With r2SCAN+U with independent particles and r2SCAN+U's gap, where absorption reaches 1 per μm, we obtain for orthorhombic ScMoO<sub>4</sub> [Pbcn] (remark: by direct transitions alone, 0.19 eV above the indirect gap) a photon energy at which the absorption coefficient reaches 1 μm⁻¹ of 1.30 eV.
With r2SCAN+rVV10, we obtain for rhombohedral Sc<sub>2</sub>SnTe<sub>4</sub>(0001) [R-3m] an ionization potential of 5.4 eV.
Calculations on tetragonal Pd<sub>8</sub>In<sub>2</sub>As [P4/mmm] with phonons alone in r2SCAN, at 300 K yield a r2SCAN electron mean free path at 300 K, including any spin-orbit correction of 19.5 nm and a ρ<sub>ph</sub>(300 K) of 12.01 μΩ cm.
Calculations on defect chalcopyrite CdGa<sub>2</sub>Te<sub>4</sub> with r2SCAN+rVV10 yield a lattice thermal conductivity along the most conductive direction at 300 K (BTE, r2SCAN) of 3.84 W/(m K).
Calculations on orthorhombic FePtO<sub>4</sub> [Cmmm] with PBEsol+DMFT at 600 K with no U on the anions, paramagnetic, from the conductivity under 0.5 eV yield a ħω_p (DMFT, σ(ω) integrated from 0 to 0.5 eV) of 2.28 eV.
With r²SCAN, we obtain for Zr3Ta2C5 [R-3m] a V/N of 12 Å3/atom.
Calculations on monoclinic Li<sub>2</sub>Cu<sub>5</sub>Zn<sub>5</sub> [C2/m] with r²SCAN yield an intrinsic (phonon-limited) resistivity along the easy transport direction at 300 K of 5.09 μΩ cm.
With r²SCAN, we obtain for monoclinic ZnMo<sub>2</sub>O<sub>7</sub> [P2<sub>1</sub>] a formation energy per atom of -2.0 eV atom⁻¹.
With phonons alone in r2SCAN, at 300 K, we obtain for AuCu3-type ScIn<sub>3</sub> [Pm-3m] a r2SCAN electron mean free path at 300 K, including any spin-orbit correction of 8.4 nm and an intrinsic (phonon-limited) resistivity ρ<sub>e</sub>-ph at T = 300 K (r²SCAN plus SOC correction, if any) of 15.14 μΩ cm.
Calculations on hexagonal Sc<sub>2</sub>Fe<sub>3</sub>Si [P6<sub>3</sub>/mmc] (double counting: fixed, bands: r2scan, kelvin: 600, wavelength: 5000) with r2SCAN+DMFT at 600 K with a fixed double counting yield an E<sub>g</sub> from paramagnetic DMFT optics of 0.0 eV, a reflectance at a wavelength of 5000 nm from dynamical mean-field theory of 82 %, a DMFT-calculated linear absorption coefficient for 5000 nm light of 25.8 per μm, a ratio of DMFT to DFT optical spectral weight up to 0.5 eV of 86 %, a solar absorptance α<sub>s</sub> of a planar surface (DMFT) of 38.8 % and a DMFT luminous transmittance of a 10 nm thick metallic film of 22 %.
Calculations on orthorhombic La<sub>2</sub>TiO<sub>5</sub> [Pnma] with r2SCAN+U+rVV10 yield a formation energy per atom of -3.7 eV atom⁻¹.
Calculations on hexagonal HfN [P6<sub>3</sub>/mmc] with r²SCAN yield a formation energy per atom of -1.9 eV atom⁻¹. As measured, HfN (B1, Fm-3m) has a formation enthalpy of -88.2 kcal/mol (298 K).
Calculations on hexagonal Nd<sub>2</sub>Ni<sub>2</sub>Cl [P6<sub>3</sub>/mmc] with r²SCAN (remark: 4f moments left out; the magnetic order is undecided) yield a largest site-resolved magnetic moment of 0.32 μ_B, a net magnetization of 0.00 T, an abs(P(E<sub>F</sub>)) of 0.00 % and a FM stabilisation energy against the most favourable competing order of 0.0 meV per magnetic atom.
With r²SCAN, we obtain for monoclinic MgTi<sub>2</sub>Te<sub>4</sub> [C2/m] a bulk modulus K of 46 GPa.
With strained cells' levels (r2SCAN, without spin-orbit coupling), we obtain for rhombohedral CdAlBiTe [R3m] an electron deformation potential of 6.6 eV.
With r2SCAN+rVV10, we obtain for rhombohedral Nb<sub>3</sub>Mo<sub>3</sub>AlSn [R3] a shear elastic modulus of 97 GPa and a tensile modulus of 251 GPa.
Calculations on tetragonal Bi<sub>2</sub>OSe<sub>2</sub> [P4/nmm] with vdW-DF-cx yield a formation energy per atom of -0.7 eV atom⁻¹.
Calculations on double perovskite Ca<sub>2</sub>AlNbO<sub>6</sub> with HSE yield a calculated band-gap energy of 5.1 eV.
Calculations on cubic Sr<sub>4</sub>SeS<sub>3</sub> [Pm-3m] with r²SCAN yield a κ<sub>L</sub> along a at 300 K (BTE, r2SCAN) of 9.07 W/(m K), a lattice thermal cond. κ<sub>latt</sub> ∥ b (T = 300 K, r2SCAN, Boltzmann eq.) of 9.07 W/(m K), a lattice contribution to the c-axis thermal conductivity at 300 K from Boltzmann transport theory at the r2SCAN level of 9.07 W/(m K), a r2SCAN BTE mean free path Λ<sub>50</sub> at 50% thermal conductivity accumulation at 300 K of 84.2 nm, a mean κ<sub>lat</sub> at 300 K with no phonon–isotope scattering (r2SCAN phonon BTE) of 9.18 W/(m K) and a r2SCAN BTE 4ph share of heat-carrying phonon scattering at T = 300 K of 7.7 %.
With r²SCAN, we obtain for Sr3Sc4O9 [R32] a V/N of 14 Å3/atom.
With strained cells' levels (r2SCAN, without spin-orbit coupling), we obtain for orthorhombic ScSI [Pmmn] an electron deformation potential of 1.3 eV.
With PBEsol+U, on the structure from r2SCAN+U, of the electrons alone, at long wavelengths, we obtain for rhombohedral Ba<sub>8</sub>V<sub>7</sub>O<sub>22</sub> [R-3m] a birefringence Δn of 0.340 and an index of refraction of 2.695.
With r2SCAN, for the best-conducting or the mean polarisation, we obtain for Mg3TiNi2 [Fd-3m] (remark: above a zero of ε1 at 0.51 eV that is too damped to count) a lowest plasmon resonance energy (max-conductivity or avg. polarization) of 12.99 eV.
With r²SCAN, we obtain for orthorhombic YZn<sub>11</sub>Al(001) [Imm2] a surface energy per unit area of 1.1 J/m2.